| Formula | Case | Theory | Remark | Log10 of the forward rate constant in s⁻¹ (200 °C) | Log10 of the forward rate constant in s⁻¹ (300 °C) | Log10 of the forward rate constant in s⁻¹ (400 °C) |
|---|---|---|---|---|---|---|
| (CH3)3CNH2* dissociation to CH3C(CH2)(CH3)NH2* + H* on C2H5/Ru(0001) with 4.9 C2H5 species/nm² | 1.02 nm² cell | harmonic transition-state theory on RPBE//rev-vdW-DF2 | the layer rearranges into a higher form than its reference, and a lower one may exist; the layer has a lower arrangement that the search missed; the search may have missed a lower arrangement of the layer; may be too fast, as any rise to the separated fragments isn't counted; the reactant is unbound in this method, so this means little | 2.6 | 4.3 | 5.5 |